Calculated properties

Calculations on C12H18Mn3N4O18 in P-1 with r2SCAN+U+rVV10 yield a bulk over shear modulus of 2.11, a longitudinal sound speed of 5.11 km/s, a transverse sound speed of 2.76 km/s, a mean sound speed of 3.08 km/s, a Debye temperature of 438 K and a minimum lattice thermal conductivity of 1.4 W/(m K).